DFT-HSE06 predicts that the (11-20) surface of gallium aluminum antimonide (GaAl4Sb5) [R3m] (t_film = 8.8 Å) has an electron affinity of 3.87 eV.
PET-OMAD-S (machine-learned potential) predicts that InSc2N3 [P-3m1] has a volume of 11.6 Å³/atom.
DFT (LDA) gives PI3 [R-3] a volume of 32.4 Å³/atom.
DFT (LDA) gives the (100) surface of Ti3MoN2 [Imm2] (6.2 Å film) a mean distance to the nearest neighbour of 1.984 Å, a distance between the film's outermost nuclei of 4.392 Å and a shortest distance between two atoms of 1.940 Å.